Simulation summary

Formula; System; Theory; Remark; ¹⁷O quadrupole coupling C_Q (eQV_zz/h) [MHz]; Electric-field-gradient (EFG) asymmetry η
low-density amorphous InGaZnO4 (5.24 g/cm³); O atom (bonded to 1 Ga and 3 Zn at 1.88 to 2.04 Å), quenched, defect-free, sample ID 1; DFT-r2SCAN; "such values missed their lab check; a learned potential made the glass; the sign means little, as η is near 1"; 1.92; 0.94